HSE06 run on theta-aluminium oxide, N substitutional on O (N_O), charge 0, spin 1/2, on the O site with 3 Al at a mean 1.79 Å, about Cs symmetry, nucleus: Al with 3 O at 1.75 to 1.79 Å and 1 N at 1.82 Å, 1.82 Å from the atom with the most spin, mean of 2 alike finished: ²⁷Al CQ = 5.77 MHz, EFG asymmetry parameter η = 0.28, ∫(ρ↑ − ρ↓) dV over the atom's Voronoi cell = 0.005 electrons, s-orbital spin population in the atom's PAW sphere = -0.004 electrons, site-projected net spin of p character (PAW sphere) = -0.004 electrons, Nd↑ − Nd↓ in the atom's PAW sphere = 0.005 electrons